## SnY₂C in No. 194
r2SCAN+rVV10 results
density of states within about 0.2 eV of the Fermi level: 0.303 states/eV per atom

## RuVHf₂ in No. 123
LDA results
remark: not the ground state
computed band gap: 0.00 eV

## RhC6N6H3 in P-31m
HSE06 results
volume: 13.8 Å³ per atom

## Ga₅N₂P₂As in No. 44
HSE06 results
electron effective mass: 0.13 electron masses

## CrCoCl₆ in No. 148
r2SCAN results
reflectance at 589 nm: 20.16 %
refractive index at 589 nm: 2.491
extinction coefficient at 589 nm: 0.541
refractive index at 193 nm: 1.274
extinction coefficient at 193 nm: 0.436

## MoNb₂VSi₄ in No. 47, at 12 GPa
r2SCAN results
lattice constant a: 3.335 Å
lattice constant b: 4.395 Å
lattice constant c: 7.511 Å
density: 6.713 g/cm³
mean distance to the nearest neighbour: 2.482 Å
mean distance from the Mo site to its 12 nearest neighbours: 2.685 Å

## In₂Bi₂Te₃S₃ in No. 6
rVV10 results
volume: 29.9 Å³ per atom

## AuYO₂ in No. 194, +3% uniaxial strain along [11-20], other dimensions held
LDA results
computed smallest direct gap: 2.629 eV

## Ag₂SiSe₃ in No. 14
r2SCAN-L results
remark: doubtful: it includes the strain energy of another functional's geometry
formation energy: -0.30 eV per atom

## ScB₄Sb₅ in No. 82
HSE06 results
formation energy: 0.38 eV per atom

## tantalum monoboride in No. 225
HSE06 results
Poisson's ratio (Hill average): 0.236
longitudinal speed of sound in a polycrystal: 6.144 km/s
transverse speed of sound in a polycrystal: 3.611 km/s
elastic Debye temperature: 520.9 K

## La₄AsTe₃ in No. 65
HSE12s results
computed band gap: 0.00 eV